Computed values

- monolayer boron phosphide on a polar monolayer of α-In2Se3-type Ga2Se3, 2×2 on √3×√3 cells, rotated by 30°, the polar layer strained to fit, the polar layer's dipole away from boron phosphide, which lies on its sixfold side: optB86b-vdW (remark: not checked against measurements) valence band offset (boron phosphide's edge minus the polar layer's) 0.348 eV, valence band edge of boron phosphide relative to the vacuum below the polar layer -4.432 eV, conduction band offset (boron phosphide's edge minus the polar layer's) 0.791 eV, conduction band edge of boron phosphide relative to the vacuum below the polar layer -2.987 eV